DFT results

The (101) face of orthorhombic Ag₂P₂S₁₁Ti₂ in Pnma, #62 (terminated by 2 S, with AgS beneath) was studied in r2SCAN+rVV10, where its specific surface energy equals 0.40 J/m^2.
The (100) face of cubic VW₃ in Fm3̄m, #225 (terminated by a half layer of VW, with 2 W beneath) was studied in r²SCAN, where its specific surface energy equals 4.13 J/m^2.
The (010) face of orthorhombic Ge₃O₄ in Pbam, #55 (Ge-terminated, with O and O beneath) was studied in r²SCAN, where its specific surface energy equals 0.19 J/m^2.
The (100) face of orthorhombic Ba₂Bi₂Mg in Cmc2₁, #36 (Ba2Bi2Mg-terminated, with Ba2Bi2Mg beneath) was studied in r2SCAN+rVV10, where its specific surface energy equals 0.77 J/m^2.
The (001) face of tetragonal Bi₂EuIO₄ in P4/mmm, #123 (terminated by a half layer of I, with Bi beneath) was studied in r²SCAN, where its specific surface energy equals 0.27 J/m^2.
Within r²SCAN, the (001) face of orthorhombic AlFeGa in Pmmm, #47 (terminated by a half layer of Al, with FeGa beneath) is found to have a specific surface energy of 1.53 J/m^2.
Experiment gives Au (Fm-3m) a mean surface energy of 1.4 J/m² (solid-vapor). The (110) face of fcc gold (Au-terminated, with Au beneath) was studied in r²SCAN, where its specific surface energy equals 1.09 J/m^2.
The (0001) face of rhombohedral CoF₆Ru in R3̄, #148 (terminated by a half layer of Co, with 3 F beneath) was studied in r2SCAN+U, where its specific surface energy equals 0.56 J/m^2.
Within r²SCAN, the (112̄0) face of rhombohedral Pt₄Zr₃ in R3̄, #148 (terminated by a half layer of Pt, with Zr beneath) is found to have a specific surface energy of 1.65 J/m^2.
Within r²SCAN, the (210) face of perovskite strontium molybdate(IV) in Pm3̄m, #221 (terminated by a half layer of SrO, with MoO₂ beneath) is found to have a specific surface energy of 1.57 J/m^2.
Within r²SCAN, the (131) face of monoclinic Ba₆FO₅ in C2/m, #12 (Ba6FO5-terminated, with Ba6FO5 beneath) is found to have a specific surface energy of 0.35 J/m^2.
The (0001) face of trigonal Ba₂H₃I in P3̄m1, #164 (terminated by a half layer of I, with Ba beneath) was studied in r²SCAN, where its specific surface energy equals 0.38 J/m^2.
The (101) face of tetragonal Ge₂Ru₂Sr in I4/mmm, #139 (terminated by a half layer of Sr, with Ru beneath) was studied in r²SCAN, where its specific surface energy equals 1.74 J/m^2.
The (101̄) face of triclinic Be₈Na₆O₁₁ in P1̄, #2 (Na-terminated, with Na and O beneath) was studied in r²SCAN, where its specific surface energy equals 0.62 J/m^2.
The (203̄) face of monoclinic AuLa₂OP₂ in C2/m, #12 (P-terminated, with O beneath) was studied in r²SCAN, where its specific surface energy equals 0.70 J/m^2.
Within r²SCAN, the (100) face of FeB-type CuYb (Yb-terminated, with Cu beneath) is found to have a specific surface energy of 1.07 J/m^2.
The (010) face of orthorhombic IrZr in Cmcm, #63 (Zr-terminated, with Ir beneath) was studied in r²SCAN, where its specific surface energy equals 1.84 J/m^2.
The (112̄0) face of rhombohedral Cu₃SeTaTe₃ in R3m, #160 (Te-terminated, with a half layer of Cu and CuTaTeSe beneath) was studied in r2SCAN+rVV10, where its specific surface energy equals 0.69 J/m^2.
Within r2SCAN+rVV10, the (010) face of orthorhombic Bi₃Sr₂ in Pnna, #52 (terminated by a half layer of SrBi, with Bi beneath) is found to have a specific surface energy of 0.60 J/m^2.
Within r²SCAN, the (010) face of orthorhombic CaO₆V₄ in Cmcm, #63 (terminated by 2 O, with O beneath) is found to have a specific surface energy of 1.95 J/m^2.
The (0001) surface of Sc9Al3N2 in P-3m1 (ending in Sc3Al over N, Sc3Al and N) was studied in r²SCAN, where its specific surface energy equals 1.30 J/m^2.
The (0001) face of hexagonal divanadium nitride (terminated by a half layer of N, with 3 V beneath) was studied in r²SCAN, where its specific surface energy equals 3.28 J/m^2.
The (010) surface of AgCuTiTe3 in C2/m (ending in AgCuTiTe3 over AgCuTiTe3) was studied in r2SCAN+rVV10, where its specific surface energy equals 0.51 J/m^2.
The (100) face of NaCl-type americium antimonide (AmSb-terminated, with AmSb beneath) was studied in r2SCAN+rVV10, where its specific surface energy equals 0.73 J/m^2.